Computed values

We ran GGA-PBEsol on the (001) surface of Pt3Ge2Si2 (C2/m) (10.0 Å film) and found that its specific surface energy is 1.28 J/m^2.

We ran MACE-MPA-0 (machine-learned potential) on the (100) facet of orthorhombic BaMg2O3 (Immm, #71) (7.1 Å film) and found that its specific surface energy is 1.07 J/m^2.